First-principles data

cubic Pb2Nb2O7 [Fd-3m] (under biaxial strain of -2.4% in the (001) plane) was studied in DFT-PBE, where its theoretical density equals 7.709 g cm⁻³, its average distance from each atom to its closest neighbor equals 2.085 Å, its minimum first-shell distance around Nb equals 1.981 Å, its largest Nb–ligand distance in the first coordination shell equals 2.014 Å and its out-of-plane strain normal to (001) equals 2.124 %.